Computed values

[r2SCAN+rVV10] Ni4AuGa3 (P4/mmm): electronic density of states near the Fermi level (within about 0.2 eV) = 0.545 states/eV per atom
[LDA] Ca2AgIn (P4/mmm): electronic density of states near the Fermi level (within about 0.2 eV) = 0.638 states/eV per atom
[LDA] In2Au3Sb5 (R3m), lattice fixed to that of In2Ga3Sb5: electronic density of states near the Fermi level (within about 0.2 eV) = 0.611 states/eV per atom
[LDA] BaPtPb3 (I4mm) (remark: doubtful): electronic density of states near the Fermi level (within about 0.2 eV) = 0.344 states/eV per atom